Relaxed structures from a DFT study of the reaction O-Zr(OMe)3* + H2O → O-Zr(OH)(OMe)2* + MeOH (co-reactant's ligand exchange; following O-H* + Zr(OMe)4 → O-Zr(OMe)3* + MeOH; the grafted Zr is bonded to two O of the surface) on hydroxylated monoclinic ZrO2(-111), with 4.5 bridging OH per nm²

They can include metastable forms, forms that only their symmetry keeps from distorting, and reference structures, such as a clean host or a free molecule. Many lattices were held, and may come from another functional. Learned potentials proposed many of the starting structures, and made any amorphous part.

A slab (3 C, 22 H, 82 O and 37 Zr atoms), relaxed in r2SCAN+rVV10 with the first 45 atoms held:
144
Lattice="11.9703 0 0 -4.9808 11.1149 0 0 0 27.5" pbc="T T F"
H 0.136 2.003 6.001
H 6.455 5.707 6.001
H 0.808 9.414 6
H 7.439 2.71 6.131
H 1.79 6.416 6.131
H -3.862 10.115 6.135
O -0.314 2.757 6.399
O 6.005 6.461 6.4
O 0.357 10.167 6.4
O 7.946 3.331 6.665
O 2.297 7.037 6.664
O -3.355 10.739 6.665
O 10.665 0.424 7.316
O 5.014 4.129 7.315
O -0.636 7.834 7.316
O 4.15 0.677 7.63
O 8.146 0.699 7.563
Zr 9.684 2.355 7.648
O -1.501 4.382 7.631
O 2.496 4.404 7.561
Zr 4.033 6.059 7.648
O -3.154 8.109 7.562
O 4.819 8.087 7.63
Zr -1.617 9.764 7.648
Zr 3.741 2.632 8.046
Zr -1.91 6.337 8.046
Zr 4.411 10.042 8.046
Zr 6.226 0.108 8.101
Zr 0.575 3.813 8.1
Zr 6.894 7.518 8.101
O 1.75 2.014 8.175
O 8.07 5.719 8.178
O 2.42 9.424 8.178
Zr 0.501 0.4 8.405
Zr 6.821 4.106 8.405
Zr 1.17 7.811 8.405
O 5.89 2.14 8.743
O 0.24 5.845 8.743
O 6.559 9.55 8.743
O -0.659 2.231 9.026
O 5.661 5.936 9.027
O 0.01 9.641 9.027
O 8.57 3.07 9.241
O 2.919 6.775 9.241
O -2.731 10.48 9.24
O 3.792 3.014 9.986
O -1.856 6.699 9.994
O 4.473 10.439 9.991
O 6.684 0.188 10.32
O 1.029 3.903 10.316
O 7.354 7.596 10.327
O 0.241 0.316 10.545
O 6.57 4.023 10.546
O 0.916 7.723 10.548
Zr -0.085 5.733 10.844
Zr 5.549 2.036 10.859
Zr 6.218 9.451 10.875
O 4.248 0.464 11.04
O 4.913 7.876 11.009
O -1.404 4.168 11.058
Zr -0.268 2.336 11.16
Zr 6.042 6.04 11.164
Zr 0.395 9.749 11.16
Zr 8.619 3.541 11.281
Zr 2.972 7.264 11.255
Zr -2.683 10.957 11.252
O 4.086 5.447 11.403
O -1.569 9.13 11.394
O 9.755 1.732 11.452
Zr 8.449 0.146 11.596
Zr 2.791 3.864 11.596
Zr -2.878 7.567 11.584
O 1.791 1.872 11.867
O 8.103 5.554 11.914
O 2.456 9.296 11.891
O 7.303 1.985 12.089
O 1.648 5.693 12.123
O -4 9.404 12.108
O 4.548 2.95 12.436
O -1.093 6.609 12.448
O 5.204 10.285 12.474
O -0.197 2.824 13.19
O 6.104 6.54 13.183
O 0.412 10.137 13.184
O 3.31 7.361 13.386
O -2.329 11.056 13.392
O 8.942 3.627 13.513
O 8.146 0.069 13.728
O 2.437 3.737 13.713
O -3.218 7.464 13.686
Zr 1.535 1.753 14.01
Zr 7.818 5.491 14.047
Zr 2.166 9.188 14.021
O 0.224 0.178 14.231
Zr 7.636 2.034 14.322
Zr 2.148 5.801 14.319
Zr -3.579 9.485 14.328
Zr 4.546 3.247 14.445
O 6.588 3.861 14.416
Zr -1.066 7.005 14.381
O 0.943 7.592 14.361
O 5.68 1.401 14.469
Zr 5.254 10.666 14.5
Zr -1.219 3.675 14.743
O 4.174 5.249 14.734
Zr 4.962 7.26 14.763
O -1.489 8.928 14.825
O 6.468 8.89 14.806
Zr -0.71 10.945 14.753
O 0.197 5.215 14.862
O 9.776 1.673 15.036
O -2.333 5.492 15.082
O 3.959 9.132 15.084
O 3.275 1.739 15.174
O 0.46 2.525 15.721
O 6.632 6.263 15.782
O 1.079 10.097 15.757
O -2.757 10.527 16.034
O 3.032 6.819 16.056
H 1.59 10.822 16.15
H 6.305 5.473 16.237
H 0.945 3.068 16.349
H 1.737 0.164 16.395
O 7.54 1.805 16.447
H 2.57 7.579 16.43
H 6.124 2.645 16.73
O 5.279 3.191 16.734
O 5.292 10.921 16.763
O 10.178 3.535 16.909
Zr 9.36 1.643 17.122
H 4.657 2.708 17.288
H 4.759 9.07 17.522
H 6.504 9.421 17.501
H 9.208 5.24 17.588
H -0.991 5.265 17.708
C 5.513 9.851 17.674
C -1.88 4.634 17.812
H 5.449 10.213 18.706
H 10.034 4.261 18.84
O 9.29 1.558 19.071
C 9.337 1.473 20.462
H 9.869 0.567 20.78
H 8.325 1.441 20.882
H 9.859 2.339 20.888

A slab (3 C, 20 H, 81 O and 37 Zr atoms), relaxed in r2SCAN+rVV10 with the first 45 atoms held:
141
Lattice="11.9703 0 0 -4.9808 11.1149 0 0 0 27.5" pbc="T T F"
H 0.136 2.003 6.001
H 6.455 5.707 6.001
H 0.808 9.414 6
H 7.439 2.71 6.131
H 1.79 6.416 6.131
H -3.862 10.115 6.135
O -0.314 2.757 6.399
O 6.005 6.461 6.4
O 0.357 10.167 6.4
O 7.946 3.331 6.665
O 2.297 7.037 6.664
O -3.355 10.739 6.665
O 10.665 0.424 7.316
O 5.014 4.129 7.315
O -0.636 7.834 7.316
O 4.15 0.677 7.63
O 8.146 0.699 7.563
Zr 9.684 2.355 7.648
O -1.501 4.382 7.631
O 2.496 4.404 7.561
Zr 4.033 6.059 7.648
O -3.154 8.109 7.562
O 4.819 8.087 7.63
Zr -1.617 9.764 7.648
Zr 3.741 2.632 8.046
Zr -1.91 6.337 8.046
Zr 4.411 10.042 8.046
Zr 6.226 0.108 8.101
Zr 0.575 3.813 8.1
Zr 6.894 7.518 8.101
O 1.75 2.014 8.175
O 8.07 5.719 8.178
O 2.42 9.424 8.178
Zr 0.501 0.4 8.405
Zr 6.821 4.106 8.405
Zr 1.17 7.811 8.405
O 5.89 2.14 8.743
O 0.24 5.845 8.743
O 6.559 9.55 8.743
O -0.659 2.231 9.026
O 5.661 5.936 9.027
O 0.01 9.641 9.027
O 8.57 3.07 9.241
O 2.919 6.775 9.241
O -2.731 10.48 9.24
O 3.792 3.01 9.981
O -1.859 6.696 9.995
O 4.469 10.434 9.992
O 6.686 0.184 10.317
O 1.021 3.904 10.31
O 7.353 7.591 10.332
O 0.241 0.315 10.546
O 6.57 4.022 10.544
O 0.915 7.726 10.547
Zr 5.563 2.026 10.841
Zr -0.093 5.734 10.844
Zr 6.216 9.452 10.874
O 4.252 0.467 11.041
O 4.917 7.873 11.025
O -1.409 4.166 11.07
Zr -0.273 2.333 11.163
Zr 6.04 6.037 11.166
Zr 0.394 9.748 11.167
Zr 8.613 3.533 11.291
Zr 2.968 7.265 11.259
Zr -2.681 10.959 11.253
O 4.08 5.446 11.395
O -1.569 9.129 11.395
O 9.752 1.731 11.452
Zr 8.446 0.149 11.606
Zr 2.773 3.875 11.57
Zr -2.879 7.563 11.59
O 1.794 1.875 11.86
O 8.101 5.545 11.927
O 2.456 9.292 11.901
O 7.294 1.984 12.093
O 1.642 5.699 12.115
O -3.995 9.403 12.109
O 4.563 2.975 12.406
O -1.093 6.612 12.449
O 5.208 10.291 12.466
O -0.193 2.823 13.19
O 6.087 6.486 13.198
O 0.412 10.143 13.191
O 3.317 7.339 13.393
O -2.314 11.065 13.39
O 8.91 3.613 13.538
O 8.15 0.068 13.728
O 2.447 3.747 13.677
O -3.224 7.454 13.688
Zr 1.537 1.757 14.008
Zr 2.165 9.192 14.032
Zr 7.818 5.477 14.063
O 0.241 0.173 14.216
Zr 2.151 5.795 14.33
Zr -3.57 9.486 14.318
Zr 7.636 2.01 14.399
Zr 4.55 3.239 14.359
Zr -1.062 7 14.382
O 0.946 7.589 14.36
O 5.667 1.417 14.481
Zr 5.268 10.663 14.49
O 6.584 3.85 14.575
Zr -1.222 3.663 14.753
O 4.175 5.217 14.802
Zr 4.962 7.256 14.774
O -1.49 8.925 14.818
O 6.474 8.879 14.774
Zr -0.71 10.949 14.774
O 0.202 5.211 14.86
O 9.829 1.658 15.024
O -2.327 5.487 15.083
O 3.968 9.131 15.08
O 3.29 1.777 15.162
O 0.479 2.534 15.72
O 6.66 6.31 15.795
O 1.087 10.108 15.75
O -2.727 10.55 16.019
O 3.034 6.832 16.059
H 1.598 10.83 16.159
H 6.371 5.514 16.261
H 1.782 0.187 16.4
O 7.618 1.568 16.431
H 0.981 3.058 16.353
H 2.576 7.598 16.428
O 5.396 10.877 16.745
O 10.138 3.506 16.893
Zr 9.412 1.564 17.128
H 6.608 9.359 17.446
H 4.859 9.031 17.517
H 9.18 5.193 17.632
C 5.628 9.802 17.647
H -1.017 5.228 17.7
C -1.898 4.587 17.818
H 5.597 10.163 18.68
H 10.049 4.197 18.84
O 9.344 1.494 19.078
C 9.28 1.446 20.471
H 8.239 1.489 20.812
H 9.728 0.519 20.85
H 9.823 2.29 20.915

A slab (2 C, 18 H, 81 O and 37 Zr atoms), relaxed in r2SCAN+rVV10 with the first 45 atoms held:
138
Lattice="11.9703 0 0 -4.9808 11.1149 0 0 0 27.5" pbc="T T F"
H 0.136 2.003 6.001
H 6.455 5.707 6.001
H 0.808 9.414 6
H 7.439 2.71 6.131
H 1.79 6.416 6.131
H -3.862 10.115 6.135
O -0.314 2.757 6.399
O 6.005 6.461 6.4
O 0.357 10.167 6.4
O 7.946 3.331 6.665
O 2.297 7.037 6.664
O -3.355 10.739 6.665
O 10.665 0.424 7.316
O 5.014 4.129 7.315
O -0.636 7.834 7.316
O 4.15 0.677 7.63
O 8.146 0.699 7.563
Zr 9.684 2.355 7.648
O -1.501 4.382 7.631
O 2.496 4.404 7.561
Zr 4.033 6.059 7.648
O -3.154 8.109 7.562
O 4.819 8.087 7.63
Zr -1.617 9.764 7.648
Zr 3.741 2.632 8.046
Zr -1.91 6.337 8.046
Zr 4.411 10.042 8.046
Zr 6.226 0.108 8.101
Zr 0.575 3.813 8.1
Zr 6.894 7.518 8.101
O 1.75 2.014 8.175
O 8.07 5.719 8.178
O 2.42 9.424 8.178
Zr 0.501 0.4 8.405
Zr 6.821 4.106 8.405
Zr 1.17 7.811 8.405
O 5.89 2.14 8.743
O 0.24 5.845 8.743
O 6.559 9.55 8.743
O -0.659 2.231 9.026
O 5.661 5.936 9.027
O 0.01 9.641 9.027
O 8.57 3.07 9.241
O 2.919 6.775 9.241
O -2.731 10.48 9.24
O 3.794 3.011 9.981
O -1.858 6.697 9.995
O 4.469 10.435 9.991
O 6.688 0.185 10.317
O 1.022 3.904 10.309
O 7.355 7.592 10.331
O 0.242 0.314 10.545
O 6.57 4.023 10.543
O 0.914 7.726 10.547
Zr 5.565 2.026 10.841
Zr -0.092 5.734 10.845
Zr 6.217 9.452 10.874
O 4.253 0.466 11.039
O 4.918 7.873 11.023
O -1.407 4.166 11.068
Zr -0.271 2.331 11.159
Zr 6.041 6.038 11.167
Zr 0.394 9.748 11.168
Zr 8.614 3.535 11.289
Zr 2.969 7.265 11.258
Zr -2.679 10.958 11.252
O 4.082 5.445 11.397
O -1.566 9.127 11.397
O 9.753 1.733 11.454
Zr 8.446 0.151 11.606
Zr 2.773 3.874 11.57
Zr -2.878 7.562 11.59
O 1.797 1.873 11.858
O 8.1 5.546 11.926
O 2.455 9.293 11.9
O 7.297 1.989 12.093
O 1.644 5.7 12.112
O -3.993 9.401 12.109
O 4.563 2.969 12.407
O -1.097 6.605 12.453
O 5.206 10.291 12.464
O -0.184 2.822 13.182
O 6.089 6.491 13.199
O 0.415 10.151 13.192
O 3.319 7.343 13.391
O -2.311 11.066 13.389
O 8.92 3.628 13.54
O 8.146 0.07 13.728
O 2.447 3.747 13.676
O -3.22 7.452 13.691
Zr 1.54 1.755 14.006
Zr 2.166 9.194 14.032
Zr 7.818 5.483 14.066
O 0.243 0.173 14.206
Zr 2.153 5.798 14.325
Zr -3.571 9.486 14.318
Zr 7.645 2.016 14.399
Zr 4.553 3.24 14.36
Zr -1.065 7.001 14.387
O 0.945 7.592 14.359
O 5.675 1.42 14.5
Zr 5.268 10.668 14.487
O 6.587 3.855 14.561
Zr -1.212 3.666 14.735
O 0.201 5.212 14.828
O 4.178 5.218 14.797
Zr 4.962 7.261 14.775
O -1.488 8.928 14.816
O 6.476 8.879 14.772
Zr -0.709 10.951 14.774
O 9.834 1.654 15.002
O -2.335 5.494 15.125
O 3.969 9.135 15.081
O 3.29 1.776 15.159
O 0.458 2.524 15.719
O 6.655 6.31 15.796
O 1.086 10.102 15.754
O -2.73 10.551 16.017
O 3.037 6.834 16.055
H 1.596 10.816 16.176
H 6.36 5.517 16.262
H 1.778 0.185 16.402
O 7.65 1.628 16.441
H 0.931 3.048 16.373
H 2.581 7.597 16.431
O 5.412 10.902 16.731
O 10.183 3.547 16.885
Zr 9.444 1.599 17.125
H 9.756 4.376 17.126
H 6.645 9.408 17.448
H 4.901 9.05 17.505
C 5.656 9.834 17.639
H 5.609 10.199 18.67
O 9.337 1.408 19.06
C 9.279 1.212 20.439
H 9.675 0.225 20.71
H 8.244 1.273 20.796
H 9.871 1.972 20.963

A slab (2 C, 18 H, 81 O and 37 Zr atoms), relaxed in r2SCAN+rVV10 with the first 45 atoms held:
138
Lattice="11.9703 0 0 -4.9808 11.1149 0 0 0 27.5" pbc="T T F"
H 0.136 2.003 6.001
H 6.455 5.707 6.001
H 0.808 9.414 6
H 7.439 2.71 6.131
H 1.79 6.416 6.131
H -3.862 10.115 6.135
O -0.314 2.757 6.399
O 6.005 6.461 6.4
O 0.357 10.167 6.4
O 7.946 3.331 6.665
O 2.297 7.037 6.664
O -3.355 10.739 6.665
O 10.665 0.424 7.316
O 5.014 4.129 7.315
O -0.636 7.834 7.316
O 4.15 0.677 7.63
O 8.146 0.699 7.563
Zr 9.684 2.355 7.648
O -1.501 4.382 7.631
O 2.496 4.404 7.561
Zr 4.033 6.059 7.648
O -3.154 8.109 7.562
O 4.819 8.087 7.63
Zr -1.617 9.764 7.648
Zr 3.741 2.632 8.046
Zr -1.91 6.337 8.046
Zr 4.411 10.042 8.046
Zr 6.226 0.108 8.101
Zr 0.575 3.813 8.1
Zr 6.894 7.518 8.101
O 1.75 2.014 8.175
O 8.07 5.719 8.178
O 2.42 9.424 8.178
Zr 0.501 0.4 8.405
Zr 6.821 4.106 8.405
Zr 1.17 7.811 8.405
O 5.89 2.14 8.743
O 0.24 5.845 8.743
O 6.559 9.55 8.743
O -0.659 2.231 9.026
O 5.661 5.936 9.027
O 0.01 9.641 9.027
O 8.57 3.07 9.241
O 2.919 6.775 9.241
O -2.731 10.48 9.24
O 3.792 3.01 9.981
O -1.859 6.696 9.995
O 4.469 10.434 9.992
O 6.686 0.184 10.316
O 1.021 3.904 10.309
O 7.354 7.591 10.332
O 0.241 0.315 10.546
O 6.57 4.022 10.544
O 0.915 7.726 10.547
Zr 5.563 2.025 10.841
Zr -0.093 5.734 10.844
Zr 6.217 9.451 10.874
O 4.252 0.467 11.041
O 4.917 7.873 11.025
O -1.408 4.166 11.07
Zr -0.273 2.333 11.163
Zr 6.04 6.037 11.166
Zr 0.394 9.747 11.167
Zr 8.612 3.533 11.291
Zr 2.969 7.264 11.259
Zr -2.681 10.959 11.252
O 4.08 5.446 11.394
O -1.569 9.128 11.395
O 9.752 1.731 11.452
Zr 8.446 0.149 11.605
Zr 2.772 3.875 11.57
Zr -2.879 7.563 11.59
O 1.793 1.875 11.86
O 8.101 5.544 11.926
O 2.456 9.292 11.901
O 7.294 1.984 12.092
O 1.642 5.698 12.115
O -3.995 9.403 12.109
O 4.563 2.975 12.405
O -1.093 6.612 12.449
O 5.208 10.292 12.466
O -0.194 2.822 13.191
O 6.086 6.484 13.198
O 0.411 10.142 13.191
O 3.317 7.338 13.392
O -2.315 11.064 13.39
O 8.91 3.612 13.538
O 8.15 0.068 13.728
O 2.446 3.747 13.676
O -3.224 7.452 13.688
Zr 1.537 1.756 14.007
Zr 2.163 9.192 14.032
Zr 7.818 5.476 14.063
O 0.24 0.173 14.218
Zr 2.151 5.794 14.329
Zr -3.571 9.485 14.318
Zr 7.634 2.011 14.398
Zr 4.549 3.238 14.358
Zr -1.063 6.999 14.383
O 0.946 7.588 14.361
O 5.666 1.417 14.481
Zr 5.267 10.663 14.49
O 6.583 3.849 14.572
Zr -1.222 3.662 14.754
O 4.175 5.216 14.801
Zr 4.961 7.256 14.774
O -1.491 8.924 14.819
O 6.472 8.878 14.772
Zr -0.712 10.948 14.774
O 0.203 5.21 14.861
O 9.828 1.659 15.029
O -2.327 5.485 15.084
O 3.967 9.131 15.078
O 3.289 1.776 15.16
O 0.481 2.535 15.718
O 6.661 6.309 15.794
O 1.086 10.108 15.75
O -2.728 10.549 16.019
O 3.036 6.833 16.059
H 1.597 10.829 16.163
H 6.371 5.516 16.262
H 1.781 0.186 16.399
O 7.617 1.569 16.431
H 0.98 3.053 16.357
H 2.581 7.6 16.43
O 5.391 10.879 16.747
O 10.14 3.501 16.895
Zr 9.407 1.564 17.128
H 4.904 9.003 17.478
H 6.641 9.4 17.465
H 9.24 5.219 17.633
C 5.639 9.801 17.643
H -0.958 5.193 17.706
C -1.861 4.584 17.823
H 5.56 10.148 18.678
H 10.069 4.193 18.843
O 9.365 1.488 19.086
H 9.364 1.43 20.039

A slab (2 C, 18 H, 81 O and 37 Zr atoms), relaxed in r2SCAN+rVV10 with the first 45 atoms held:
138
Lattice="11.9703 0 0 -4.9808 11.1149 0 0 0 27.5" pbc="T T F"
H 0.136 2.003 6.001
H 6.455 5.707 6.001
H 0.808 9.414 6
H 7.439 2.71 6.131
H 1.79 6.416 6.131
H -3.862 10.115 6.135
O -0.314 2.757 6.399
O 6.005 6.461 6.4
O 0.357 10.167 6.4
O 7.946 3.331 6.665
O 2.297 7.037 6.664
O -3.355 10.739 6.665
O 10.665 0.424 7.316
O 5.014 4.129 7.315
O -0.636 7.834 7.316
O 4.15 0.677 7.63
O 8.146 0.699 7.563
Zr 9.684 2.355 7.648
O -1.501 4.382 7.631
O 2.496 4.404 7.561
Zr 4.033 6.059 7.648
O -3.154 8.109 7.562
O 4.819 8.087 7.63
Zr -1.617 9.764 7.648
Zr 3.741 2.632 8.046
Zr -1.91 6.337 8.046
Zr 4.411 10.042 8.046
Zr 6.226 0.108 8.101
Zr 0.575 3.813 8.1
Zr 6.894 7.518 8.101
O 1.75 2.014 8.175
O 8.07 5.719 8.178
O 2.42 9.424 8.178
Zr 0.501 0.4 8.405
Zr 6.821 4.106 8.405
Zr 1.17 7.811 8.405
O 5.89 2.14 8.743
O 0.24 5.845 8.743
O 6.559 9.55 8.743
O -0.659 2.231 9.026
O 5.661 5.936 9.027
O 0.01 9.641 9.027
O 8.57 3.07 9.241
O 2.919 6.775 9.241
O -2.731 10.48 9.24
O 3.79 3.001 9.991
O -1.852 6.708 9.998
O 4.466 10.445 9.976
O 6.679 0.188 10.305
O 1.027 3.9 10.322
O 7.35 7.577 10.318
O 0.246 0.323 10.542
O 6.573 4.026 10.545
O 0.914 7.718 10.542
Zr 5.56 2.028 10.846
Zr -0.098 5.736 10.861
Zr 6.219 9.448 10.862
O 4.919 7.867 11.034
O 4.252 0.464 11.068
O -1.408 4.175 11.063
Zr 0.405 9.736 11.128
Zr -0.266 2.333 11.17
Zr 6.043 6.035 11.168
Zr 8.614 3.545 11.288
Zr 2.973 7.254 11.253
Zr -2.688 10.944 11.268
O 4.074 5.436 11.387
O -1.552 9.13 11.41
O 9.756 1.746 11.454
Zr 8.446 0.163 11.583
Zr 2.773 3.865 11.591
Zr -2.881 7.569 11.588
O 1.808 1.853 11.889
O 8.111 5.564 11.928
O 2.461 9.287 11.877
O 7.3 1.994 12.088
O 1.643 5.694 12.13
O -3.997 9.391 12.056
O 4.576 2.979 12.429
O 5.187 10.306 12.418
O -1.088 6.632 12.477
O -0.17 2.869 13.182
O 6.077 6.428 13.203
O 0.439 10.153 13.155
O 3.319 7.341 13.393
O 8.911 3.651 13.53
O -2.342 11.008 13.469
O 8.15 0.065 13.7
O 2.453 3.733 13.704
O -3.195 7.495 13.702
Zr 1.528 1.741 14.035
Zr 2.208 9.183 14.018
O 0.211 0.177 14.125
Zr 7.811 5.482 14.07
Zr 2.137 5.795 14.336
O 0.931 7.623 14.338
Zr 7.694 2.021 14.411
Zr 4.556 3.233 14.386
Zr -1.077 7.067 14.417
Zr -3.632 9.472 14.37
Zr 5.246 10.662 14.44
O 5.715 1.433 14.477
O 6.608 3.845 14.629
O 6.378 8.836 14.574
Zr -1.217 3.703 14.737
Zr -0.585 10.955 14.668
O 4.171 5.204 14.811
Zr 4.952 7.262 14.775
O 9.839 1.693 14.942
O 0.19 5.268 14.874
O -1.54 9.021 15.037
O -2.324 5.528 15.088
O 3.946 9.149 15.105
O 3.311 1.697 15.165
O 0.461 2.561 15.697
O 1.133 10.118 15.722
O 6.672 6.351 15.791
O 3.018 6.838 16.047
H 1.673 10.826 16.127
H 6.408 5.579 16.308
O -3.71 10.157 16.32
O 7.736 1.408 16.403
H 0.929 2.937 16.447
H 2.58 7.609 16.428
O 5.656 10.91 16.643
H 6.609 10.651 16.756
O 10.123 3.484 16.853
H -3.107 9.753 16.951
Zr 9.555 1.484 17.086
H 9.179 5.156 17.637
H -1.019 5.175 17.714
C -1.905 4.538 17.809
H 10.031 4.117 18.818
O 9.493 1.534 19.034
C 9.473 1.595 20.426
H 8.441 1.62 20.799
H 9.99 2.493 20.787
H 9.974 0.719 20.857

A slab (2 C, 18 H, 81 O and 37 Zr atoms), relaxed in r2SCAN+rVV10 with the first 45 atoms held:
138
Lattice="11.9703 0 0 -4.9808 11.1149 0 0 0 27.5" pbc="T T F"
H 0.136 2.003 6.001
H 6.455 5.707 6.001
H 0.808 9.414 6
H 7.439 2.71 6.131
H 1.79 6.416 6.131
H -3.862 10.115 6.135
O -0.314 2.757 6.399
O 6.005 6.461 6.4
O 0.357 10.167 6.4
O 7.946 3.331 6.665
O 2.297 7.037 6.664
O -3.355 10.739 6.665
O 10.665 0.424 7.316
O 5.014 4.129 7.315
O -0.636 7.834 7.316
O 4.15 0.677 7.63
O 8.146 0.699 7.563
Zr 9.684 2.355 7.648
O -1.501 4.382 7.631
O 2.496 4.404 7.561
Zr 4.033 6.059 7.648
O -3.154 8.109 7.562
O 4.819 8.087 7.63
Zr -1.617 9.764 7.648
Zr 3.741 2.632 8.046
Zr -1.91 6.337 8.046
Zr 4.411 10.042 8.046
Zr 6.226 0.108 8.101
Zr 0.575 3.813 8.1
Zr 6.894 7.518 8.101
O 1.75 2.014 8.175
O 8.07 5.719 8.178
O 2.42 9.424 8.178
Zr 0.501 0.4 8.405
Zr 6.821 4.106 8.405
Zr 1.17 7.811 8.405
O 5.89 2.14 8.743
O 0.24 5.845 8.743
O 6.559 9.55 8.743
O -0.659 2.231 9.026
O 5.661 5.936 9.027
O 0.01 9.641 9.027
O 8.57 3.07 9.241
O 2.919 6.775 9.241
O -2.731 10.48 9.24
O 3.793 3.011 9.981
O -1.859 6.696 9.995
O 4.469 10.434 9.992
O 6.687 0.185 10.318
O 1.022 3.904 10.31
O 7.354 7.592 10.332
O 0.241 0.314 10.546
O 6.57 4.022 10.543
O 0.914 7.725 10.547
Zr 5.564 2.026 10.841
Zr -0.092 5.734 10.846
Zr 6.216 9.452 10.875
O 4.252 0.466 11.04
O 4.917 7.873 11.025
O -1.408 4.166 11.071
Zr -0.272 2.331 11.16
Zr 6.04 6.037 11.167
Zr 0.394 9.748 11.168
Zr 8.613 3.535 11.289
Zr 2.969 7.265 11.258
Zr -2.68 10.958 11.253
O 4.081 5.445 11.396
O -1.568 9.127 11.396
O 9.752 1.732 11.453
Zr 8.446 0.15 11.607
Zr 2.773 3.873 11.571
Zr -2.879 7.562 11.591
O 1.795 1.873 11.859
O 8.099 5.545 11.927
O 2.455 9.292 11.899
O 7.296 1.988 12.095
O 1.643 5.699 12.113
O -3.994 9.401 12.111
O 4.563 2.971 12.407
O -1.098 6.606 12.453
O 5.207 10.291 12.466
O -0.19 2.815 13.185
O 6.087 6.488 13.199
O 0.413 10.145 13.191
O 3.315 7.341 13.391
O -2.314 11.067 13.39
O 8.917 3.625 13.541
O 8.144 0.067 13.728
O 2.446 3.745 13.676
O -3.223 7.449 13.691
Zr 1.537 1.755 14.009
Zr 2.164 9.191 14.032
Zr 7.817 5.481 14.066
O 0.243 0.171 14.219
Zr 2.15 5.796 14.325
Zr -3.571 9.485 14.319
Zr 7.64 2.013 14.397
Zr 4.55 3.239 14.36
Zr -1.066 6.998 14.388
O 0.943 7.589 14.363
O 5.67 1.418 14.493
Zr 5.266 10.665 14.493
O 6.584 3.852 14.565
Zr -1.217 3.661 14.74
O 0.198 5.207 14.828
O 4.175 5.217 14.796
Zr 4.96 7.258 14.775
O -1.49 8.925 14.811
O 6.475 8.878 14.778
Zr -0.711 10.95 14.775
O 9.827 1.65 15.009
O -2.337 5.491 15.125
O 3.967 9.132 15.08
O 3.288 1.777 15.162
O 0.456 2.525 15.722
O 6.654 6.308 15.796
O 1.084 10.104 15.753
O -2.717 10.55 16.017
O 3.034 6.832 16.055
H 1.594 10.82 16.17
H 6.36 5.516 16.263
H 1.795 0.185 16.405
O 7.632 1.615 16.437
H 0.929 3.05 16.375
H 2.576 7.595 16.429
O 5.391 10.893 16.74
O 10.166 3.537 16.887
Zr 9.422 1.589 17.13
H 9.747 4.369 17.135
H 6.563 9.339 17.428
H 4.806 9.072 17.538
C 5.604 9.816 17.646
H 5.607 10.186 18.676
O 9.3 1.41 19.065
C 9.221 1.241 20.447
H 9.698 0.302 20.755
H 8.175 1.216 20.771
H 9.725 2.064 20.968
